DFT results

When aluminum oxide (Al₂O₃) (space group No. 167) (corundum-type structure, in tension along [0001], other stresses relaxed) is calculated with DFT-r2SCAN, the bond distance r_Al–O (bond with the largest elongation, ε_tensile = 12.5%) is 2.054 Å.